DFT results

Formula	Case	Functional	Remark	Substitutional chlorine–iridium vacancy pair energy relative to the most stable chlorine state there [eV]
Cl diffusion along the coincidence interface of Ir(111) with bcc Ta(110)	matched at 6:5 surface cells, rotated by 19.5°, Ta strained by 0.8% and -1.3%	RPBE	the same calculation in r2SCAN missed its lab check; an idealized interface; metastable, as the host can rebuild around the defect	0.00